First-principles data

crystal  symmetry  system  theory  remark  result
gas-phase reaction P(tBu)Cl2 → PCl2 + tBu  -  -  a collision-limit estimate on PBE0-D3(BJ)  not checked against measurements  log10 of an upper bound on the high-pressure rate constant in s⁻¹ (200 °C) -7.6; log10 of an upper bound on the high-pressure rate constant in s⁻¹ (300 °C) -2.8; log10 of an upper bound on the high-pressure rate constant in s⁻¹ (400 °C) 0.6
isolated neutral Ni–Se diatomic system  -  best candidate found for the electronic ground state  scalar-relativistic r2SCAN  -  energy of the next electron configuration found above the lowest (1.8 Å apart) 0.74 eV; energy of the next electron configuration found above the lowest (2 Å apart) 0.44 eV
amorphous Sc2O3  -  reaction Sc-O + H2O → Sc-OH + H-O of one molecule with one Sc-O bond, at the bond with the lowest transition state found  r2SCAN on r2SCAN+rVV10 geometries  barely checked against measurements; a learned potential made the glass; probably about 0.2 eV too low, to judge by coupled cluster on molecules; the search is unsure in glasses with a metal; the molecule may have easier ways to react; the attacked bond doesn't fully break  activation barrier (from the molecule's lowest state beside the bond) 0.59 eV
In3S4  Fd-3m  r²SCAN geometry  PBEsol + Boltzmann transport with a constant mean free path  the same calculation in r2SCAN missed its lab check  ordinary weak-field Hall coefficient at 295 K (negative if electron-like) -8.82 ×10⁻¹⁰ m³/C
bare TiN(100)  -  reaction HfCp2Me2 → Hf(C5H5)Me2* + C5H5* (HfCp2Me2 = bis(cyclopentadienyl)dimethylhafnium), 1.16 nm² cell  r2SCAN+rVV10  not checked against measurements  reaction energy (from the separated reactants to the adsorbed products) -1.04 eV
Ir(111)-(2×2)-O (θ = 1/4, fcc sites)  -  C atom (bonded to 4 C) of intact adsorbed dicobalt hexacarbonyl tert-butylacetylene, surface coverage 0.98 nm⁻²  RPBE ΔSCF on r2SCAN+rVV10 geometries  not checked against measurements; at best metastable, as a reacted form is lower  core-level C 1s binding-energy shift (relative to C bonded to 4 C in gaseous CCTBA, after adding the adsorbate-free surface's work function) -0.56 eV
rock salt GaN with Zn on 4.17% of the cation sites and Nb on 2.08% of the cation sites  -  stress-free, one quasi-random Ga45Zn2NbN48 cell  PBEsol  the same calculation in HSE06 missed its lab check  theoretical band gap (counting any defect levels) 0.35 eV
bare Ru(0001)  -  (cyclopentadienyl)tris(dimethylamido)hafnium adsorbed on a full inhibitor layer of 2,2,6,6-tetramethyl-3,5-heptanedione (enol) (bound by Hthd → C11H19O2* + ½ H2; 1.9 per nm²), 1.57 nm² cell, gas at 10 Pa  transition-state theory on rev-vdW-DF2//r2SCAN+rVV10  not checked against measurements; with estimated vibrations  log10 of the equilibrium fractional coverage by the intact molecule, ignoring reactions (250 °C) -10.3
the gas-phase reaction vtms → Si(CH3)2(CHCH2) + CH3  -  vtms: vinyltrimethylsilane, SiC5H12  a collision-limit estimate on ωB97M(2)//PBE0-D3(BJ) with Lindemann falloff  not checked against measurements  log10 of an upper bound on the rate constant in s⁻¹ (300 °C, in 100 Pa of N2) -16.3
cation–anion codoped Pca2₁ HfO2 (Nb on 6.25% of cation sites, N on 3.12% of anion sites)  -  fully relaxed, single Hf30Nb2O62N2 SQS  r2SCAN  -  mean static permittivity (at fixed strain) 23.1; static permittivity along the long axis a (at fixed strain) 19.7; static permittivity along b (at fixed strain) 25.2; static permittivity along the polar axis c (at fixed strain) 24.3
amorphous InGaZnO_x (In/Ga/Zn molar ratio 1/3/6)  -  O atom (neighbours Ga at 1.88 Å (which has 4 O), Zn at 1.93 Å (4 O), Zn at 1.96 Å (4 O)), quenched sample no. 3, free of defects, convolved with a 1 eV broadening function, energies calibrated on the observed peak of ZnO  r2SCAN with half a core hole  not checked against measurements; a learned potential made the glass  peak cross-section of the O K-edge absorption (the only peak) 1.50 Mb
the reaction Al(CH3CH(CH2)CH3)I* → Al(CH3CH(CH2)CH3)* + I* on Al/Sc-terminated Al3Sc(111)  -  -  r2SCAN+rVV10//rev-vdW-DF2  the same calculation in rev-vdW-DF2 missed its lab check  activation barrier from the adsorbed reactant 0.05 eV
(-111) facet of monoclinic HfO2 bearing 2.3 terminal and 6.9 bridging chlorine atoms per square nanometer  -  reaction Cl* + MoOCl4 → MoOCl5* (bound by one of its O in the place of that Cl), lateral cell area: 1.31 nm²  r2SCAN+rVV10  includes the strain of a crowded layer  length of the new Mo-Cl bond in the product 2.32 Å; length of the new O-Hf bond in the product 2.14 Å
otherwise H-passivated Si(001)-(2×1) surface  -  band of the Si-Cl stretch of Cl bonded to Si (mixed with the motion of the slab's own bonds; one mode per cell) at the reacting site before the step Cl* + H* → HCl(g) (with both atoms from the first of two neighbouring top atoms that aren't dimerised (SiH-Cl and GeH-H); each site atom also has an outer H), lateral cell size 2.4 nm²  PBEsol  not checked against measurements  infrared intensity (per cell, field normal to the surface) 21 km/mol
bilayer of α-In2Se3-type In2S3 (fourfold side up) on α-In2Se3-type In2S3 (fourfold side down) midway between AbBcA BaCcB and AbBcA CbAaC stacking  -  registry given bottom first, anions in caps, symmetric dual-gate FET doping, electronic T = 300 K, frozen ions  rev-vdW-DF2  not checked against measurements  electronic free energy relative to AbBcA BaCcB stacking with 3×10¹³ holes per cm² 22.17 meV per unit cell; electronic free energy relative to AbBcA BaCcB stacking with 1×10¹³ holes per cm² 22.37 meV per unit cell; electronic free energy relative to AbBcA BaCcB stacking with 0.3×10¹³ holes per cm² 22.36 meV per unit cell; electronic free energy relative to AbBcA BaCcB stacking with no carriers 22.35 meV per unit cell; electronic free energy relative to AbBcA BaCcB stacking with 0.3×10¹³ electrons per cm² 22.36 meV per unit cell; electronic free energy relative to AbBcA BaCcB stacking with 1×10¹³ electrons per cm² 22.36 meV per unit cell
amorphous Al2O3 MIM capacitor with Ru(0001) electrodes  -  Al atom (bonded to 3 O at 1.77 to 1.85 Å and 2 Ru at 2.52 to 2.92 Å; 2.3 Å into the amorphous Al2O3 from the electrode's outer plane) in a stack  PBEsol ΔSCF on r2SCAN geometries  atoms' shifts narrowly missed their lab check; one small model of the interface; the stack has a lower, rebuilt form; the oxide's binding energies are probably too high  core-level Al 2p binding energy (from the Fermi level, calibrated to one measured line) 73.85 eV
gaseous PEt2  -  name: diethylphosphorus  ωB97M-V//ωB97X-D3(BJ)  -  change in the cation's energy on relaxing from the neutral's geometry -0.50 eV; change in the anion's energy on relaxing from the neutral's geometry -0.11 eV
hydroxylated m-ZrO2(-111) with 4.5 × 10¹⁴ bridging OH/cm²  -  MoO2Cl2 adsorbed on a full inhibitor layer of acetylacetone (enol) (bound by Hacac + OH* → C5H7O2* + H2O; 3.0 per nm²), lateral cell area: 1.33 nm²  transition-state theory on HSE06-D3(BJ)//r2SCAN+rVV10  not checked against measurements; with estimated vibrations  Arrhenius activation energy of molecular desorption (400 °C) 0.82 eV; log10 of the rate constant of molecular desorption in s⁻¹ (250 °C) 10.7; log10 of the rate constant of molecular desorption in s⁻¹ (400 °C) 12.5
gas-phase dissociation Rh(hfac)(CO) → Rh(hfac) + CO  -  hfac: hexafluoroacetylacetonato  r2SCAN-D4//ωB97X-D3(BJ)  not checked against measurements; a ground state's spin is unsure  bond dissociation energy at 0 K 2.56 eV
H_i near the Al2O3/GaN(0001) interface  -  2.5 Å into the GaN from interface 1, the Ga face, (0001), of GaN against Al2O3, bonded to 1 N at charge +1, bonded to 2 Ga at charge -1, Fermi level at the VBM of GaN, against H2 molecules  HISS  one site in one model; its depth differs with its charge; not checked against measurements  formation energy (charge +1) -1.87 eV
freestanding Hf0.5Zr0.5O2 membrane with (010) faces and 5 cation layers, derived from the polar oIII polymorph (Pca2_1)  -  polar axis along c, alternating Hf and Zr planes, clean surfaces  r2SCAN+rVV10  not checked against measurements  mean bond length in cation layer 1 (counted from the face with the higher vacuum level) 2.055 Å; mean bond length in cation layer 2 (counted from the face with the higher vacuum level) 2.154 Å; mean bond length in cation layer 3 (counted from the face with the higher vacuum level) 2.145 Å; mean bond length in cation layer 4 (counted from the face with the higher vacuum level) 2.138 Å; mean bond length in cation layer 5 (counted from the face with the higher vacuum level) 2.080 Å
polar Pca2₁ phase of HfO2 with 12.5 cat.% Ga and 12.5 cat.% Ta  -  stress-free, one Hf24Ga4Ta4O64 SQS, monodomain, 1 = long axis, 3 = polarization direction with fluorite as the nonpolar reference  LDA  not checked against measurements; functionals disagree widely  piezoelectric constant e33 -1.71 C/m²
O vacancy near the SiO2/strained-Si0.5Ge0.5(001) interface, strain set by Si  -  site in the amorphous SiO2 film, 0.7 Å off interface 2, CN = 2 (Si)  TASK  one site in one model; includes a wider rearrangement of the stack; the carrier is trapped on other atoms nearby; not converged with the cell's size; the same calculation in HSE06 missed its lab check  effective correlation energy U (charge -1) -1.52 eV
amorphous InGaZnO_x (In/Ga/Zn molar ratio 1/3/2)  -  O atom (bonded to 2 Ga and 2 Zn at 1.89 to 2.25 Å), pristine, quenched model 4  HSE06 on r2SCAN geometries  such values missed their lab check; a learned potential made the glass  quadrupole coupling C_Q of ¹⁷O -2.51 MHz